Simulation summary

bare monoclinic ZrO2(-111), surface Zr atom (bonded to 6 O, and to Cl of the adsorbate; 1.0 Å below the adsorbate-free surface's top heavy atom; one of 2 alike) beside intact adsorbed MoO2Cl2, coverage 0.75 per nm² / PBEsol ΔSCF on r²SCAN+rVV10 geometries (remark: its lab check passed, but had no case like this; its calibration, in a metal, may not carry over; at best metastable, as a reacted form is lower; less sure for a transition metal in a compound) / zirconium 3d5/2 ionisation energy referred to the adsorbate-free surface's vacuum level after calibration against a single measured line 186.46 eV
low-cristobalite SiO2(101) with surface fluorine at an areal density of 4.9 nm⁻², Zr atom (bonded to 4 Cl, and to F of the surface) of intact adsorbed ZrCl4, coverage 0.61 per nm² / HSE06 ΔSCF on r²SCAN+rVV10 geometries (remark: its lab check passed, but had no case like this; its calibration, in a metal, may not carry over; less sure for a transition metal in a compound) / zirconium 3d5/2 ionisation energy referred to the adsorbate-free surface's vacuum level after calibration against a single measured line 188.77 eV